formula & system & theory & remark & length of the new Mo-F bond in the product [angstrom] \\
\hline
a-SiO2 (F coverage: 4.1 nm⁻²) & reaction Mo(PhEt)2 → Mo(PhEt)* + PhEt (Mo(PhEt)2 = bis(ethylbenzene)molybdenum), supercell area of 1.45 nm² & r2SCAN+rVV10 & one patch of a glass that a learned potential made; the slab has a lower form & 2.39 \\